{"formula": "acid hydrolysis of the Ge–Si bond in the SiGe cluster model Ge(SiH3)(OH)2-SiH3 by aqueous H3O⁺", "case": "direct mechanism with no adduct intermediate, 3 additional explicit waters, etchant concentration 1 mol/L", "xc": "LC-ωPBE-D3(BJ)/SMD//B3LYP-D4", "remark": "this method missed its lab check; probably too high, as the hydronium must stay beside the bond; ωB97M-V's barriers for Ge and SiGe are far above those from measured etch rates", "Gibbs free energy barrier at 25 °C (largest rise from the reactants or any preceding minimum) [kJ mol⁻¹]": 205.5, "log10 k (Eyring, per bond, k in s⁻¹, 25 °C, 1 M etchant)": -23.2}